First-principles data

* an O vacancy near the interface of orthorhombic HfO2(100) on amorphous Al2O3, 5.8 Å into the orthorhombic HfO2 from interface 2, at a site bonded to 3 Hf: HISS (remark: one site in one model; a metastable level in HSE06; the same calculation in HSE06 missed its lab check) (0/-1) charge transition level above the VBM of orthorhombic HfO2 6.21 eV, (-1/-2) charge transition level above the VBM of orthorhombic HfO2 6.13 eV